reaction Ru(C6H6)(chd)* → Ru(cyclo[CCHCHCHCHCH])(chd)* + H* on Ru(0001) precovered with 3.8 CO per nm², 1.59 nm² cell, chd: 1,3-cyclohexadiene
functional: harmonic transition-state theory on rev-vdW-DF2
remark: this method missed its lab check on clean surfaces' barriers; any barrier to entering the layer is left out
log10 of the reactive sticking coefficient at 300 °C, neglecting site blocking by the layer: 0.0

α-cristobalite SiO2(101) slab with 4.9 surface NH2 sites per nm², reaction NH2* + aniline → NHPh* + NH3 (surface group's replacement), 1.63 nm² surface cell
functional: HSE06-D3(BJ)//r2SCAN+rVV10
remark: the surface is metastable, as it has a lower form
calculated pre-reaction bandgap of the thin slab with surface states included: 6.01 eV
position of the slab's highest filled level on the vacuum scale prior to the reaction step: -6.71 eV
vacuum-referenced LUMO level of the slab prior to the reaction: -0.71 eV
calculated HOMO–LUMO gap of the thin slab after reaction (including surface states, any gaseous by-product removed): 4.62 eV
highest occupied orbital energy E_HOMO of the reacted slab (vacuum level at zero, any gaseous product desorbed): -5.49 eV
slab ε_LUMO referenced to the vacuum level (after the step, any evolved gas removed): -0.87 eV

gaseous GeH3(iPr), name: isopropylgermane
functional: PBE0-D3(BJ)//ωB97X-D3(BJ)
remark: not checked against measurements
vertical IE: 9.86 eV
IE_ad: 8.84 eV

bare, unpassivated (0001) surface of the α polymorph of Al2O3, F atom (bonded to Al of the surface; one of 3 alike) of reacted NF3 (split into NO (with O from the slab, with no bond to the surface) and 3 × F (on Al)), at a coverage of 0.73/nm²
functional: r2SCAN on r2SCAN+rVV10 geometries
remark: other products may be lower
initial-state Bader charge of F (no core hole): -0.81 e
final-state Bader charge of F, including the core-hole charge: 0.00 e
ΔN_Bader of the adsorbate (core-hole state minus ground state, overestimates charge transfer): 0.24
initial-state F 1s CLS range over like atoms (max − min): 0.36 eV